DFT results

We ran RPBE+D3 on gamma-InSe and found that its E_f is -0.6 eV atom⁻¹. When it is measured, the formation enthalpy is -118 kJ/mol, or -0.6115 eV/atom (rhombohedral, 298 K).
When tetragonal Fe₂CaPAs [I4mm, No. 107] is calculated with DFT-PBEsol, the density of states within about 0.2 eV of the Fermi energy is 0.450 states/eV per atom.
When tetragonal TiHfSr₃O₇ [I4mm, No. 107] is calculated with DFT-PBEsol, the mass per unit volume is 6.085 g/cm³, the nearest-neighbor distance averaged over all atoms is 2.123 Å, the cell parameter a is 4.006 Å, the unit cell dimension c is 20.45 Å and the average Hf-site bond length (6 nearest neighbors) is 2.030 Å.
When monoclinic ZnMg₂CdS₃Se [Cm, No. 8] is calculated with DFT-r2SCAN, the atomic volume is 23 Å3/atom.
When tetragonal GaIn₂PAs₂ [I4̄m2, No. 119] is calculated with DFT-PBE (remark: doubtful), the elastic stiffness c44 is 39.36 GPa, the Poisson's ratio νH in the Hill approximation is 0.274, the Vickers hardness (empirical model) is 4.456 GPa, the polycrystalline longitudinal sound velocity is 4.351 km/s, the shear sound speed (polycrystalline) is 2.429 km/s and the elastic-constant Debye temperature TD is 269.8 K.
We ran DFT-HSE06 on tetragonal TiBa₃O₅ [I4/mcm, No. 140] (P = 8 GPa) and found that its calculated minimum direct band gap is 3.966 eV.
We ran DFT-PBEsol on monoclinic Nb₃TaP₄ [C2, No. 5] and found that its modulus of rigidity (Hill average) is 119.3 GPa, its Hill-averaged Young's modulus is 300.3 GPa, its Poisson's ratio νH in the Hill approximation is 0.259, its polycrystalline longitudinal sound velocity is 6.851 km/s, its shear sound speed (polycrystalline) is 3.909 km/s and its elastic-constant Debye temperature TD is 518.5 K.
We ran DFT-PBEsol on trigonal InAg₅AsO₆ [P312, No. 149] and found that its density of states within about 0.4 eV of the Fermi energy is 0.137 states/eV per atom.